low-cristobalite SiO2(101) (NH2 coverage: 4.9 nm⁻²), band of the rock of NH2 bonded to Si (mixed with the motion of the slab's own bonds; Si-N stretch of NH2 bonded to Si; 4 modes per cell) at the reacting site after the step N-H* + HfCl4 → N-HfCl3* + HCl, computational cell 1.6 nm² in area
functional: r2SCAN+rVV10
remark: not checked against measurements; one of several forms of this termination; the product may have lower forms
infrared intensity (per cell, field normal to the surface): 79 km/mol